Compound & Case & Method & Remark & Zr 3d5/2 core ionization energy (relative to the vacuum level of the surface with no adsorbate, calibrated using one experimental peak) [eV] \\
\hline
α-Al2O3(0001) chlorinated to 5.1 terminal Cl and 5.1 bridging OH per nm² & Zr atom (in C6H18N3Zr; bonded to 3 N, and to O and Cl of the surface) of the adsorbed product of the step O-H* + Zr(NMe2)4 → O-Zr(NMe2)3* + HNMe2, at a coverage of 0.73/nm² & r2SCAN ΔSCF on r2SCAN+rVV10 geometries & its lab check passed, but had no case like this; its calibration, in a metal, may not carry over; the product may have lower forms; less sure for a transition metal in a compound & 188.57 \\
clean m-ZrO2(-111) & surface Zr atom (bonded to 6 O, and to C of the adsorbate; 0.9 Å below the adsorbate-free surface's top heavy atom) beside intact adsorbed AlMe2Cl, at a coverage of 0.75/nm² & r2SCAN ΔSCF on r2SCAN+rVV10 geometries & its lab check passed, but had no case like this; its calibration, in a metal, may not carry over; less sure for a transition metal in a compound & 186.88 \\